Computed values

Calculations on Ti5Ge3C (space group No. 193) with r2SCAN meta-GGA yield a volume of 14 A^3/atom.
With DFT (PBE), we obtain for SnGaSr (space group No. 194) an E_form of -0.5 eV per atom.